trigonal ZrHf3S5Se3 [P3m1, No. 156]
functional: GW (G₀W₀@r2SCAN)
computed Eg: 0.95 eV

trigonal PtCoF6 [P-31c, No. 163]
functional: SOGGA11
magnetization M: 0.38 μB/atom

tetragonal OsV5Si2 [P-4m2, No. 115]
functional: PBEsol
heat of formation: -0.62 eV atom⁻¹

tetragonal SnCu2BeS4 [I-42m, No. 121]
functional: mBEEF
remark: doubtful: it includes the strain energy of another functional's geometry
heat of formation: -0.55 eV atom⁻¹